Cl2 O8 Pb3 V2 (P2/c); r²SCAN+rVV10; magnetic moment per atom 0.00 μ_B/atom
NaNbB2O6 (P21); DFT (r2SCAN); magnetic moment per atom 0.00 μ_B/atom
UCu4Si2 (Cmmm); DFT (r2SCAN); magnetic moment per atom 0.00 μ_B/atom
Ba1 Li1 Pt1 Sr1 (F-43m); DFT (r2SCAN); magnetic moment per atom 0.00 μ_B/atom
NaGeSiH (P3m1); DFT (r2SCAN); magnetic moment per atom 0.00 μ_B/atom
hafnium oxysulfide (P2_13); r²SCAN+rVV10; magnetic moment per atom 0.00 μ_B/atom
fluorite-type lead difluoride; DFT (r2SCAN); magnetic moment per atom 0.00 μ_B/atom
AuThNTe (P4/nmm); r²SCAN+rVV10; magnetic moment per atom 0.00 μ_B/atom
Ag3 Bi2 K3 (R-3m); r²SCAN+rVV10; magnetic moment per atom 0.00 μ_B/atom
Al1 Ba1 Si1 (P6_3/mmc); DFT (PBE); magnetic moment per atom 0.00 μ_B/atom
As2 Rh1 Ru1 (Pmn2_1); DFT (r2SCAN); magnetic moment per atom 0.00 μ_B/atom
CaCuBi (P63/mmc); DFT (PBE); magnetic moment per atom 0.00 μ_B/atom
PbSb2F12 (Pa-3); r²SCAN+rVV10; magnetic moment per atom 0.00 μ_B/atom
Ac1 Ba1 Tl2 (Fm-3m); r²SCAN+rVV10; magnetic moment per atom 0.00 μ_B/atom
KBaP7 (P21/m); r²SCAN+rVV10; magnetic moment per atom 0.00 μ_B/atom
Ca2 Ga1 O6 Ta1 (P2_1/c); DFT (r2SCAN); magnetic moment per atom 0.00 μ_B/atom
P1 Pt6 Sn2 (P-62m); DFT (r2SCAN); magnetic moment per atom 0.00 μ_B/atom
Cu2 Li1 P2 Y1 (P-3m1); DFT (r2SCAN); magnetic moment per atom 0.00 μ_B/atom
Co3 Ni6 S8 (R-3m); DFT (PBE); magnetic moment per atom 0.07 μ_B/atom
alpha-MgH2 (P42/mnm); DFT (r2SCAN); magnetic moment per atom 0.00 μ_B/atom
Ba1 O2 Pb1 (Pbcm); r²SCAN+rVV10; magnetic moment per atom 0.00 μ_B/atom
TlOCl (Pmmn); HSE06+D3; magnetic moment per atom 0.00 μ_B/atom
Br1 Ni2 Y2 (P6_3/mmc); DFT (PBEsol); magnetic moment per atom 0.00 μ_B/atom
Br1 Ga1 Y1 (P-3m1); r²SCAN+rVV10; magnetic moment per atom 0.00 μ_B/atom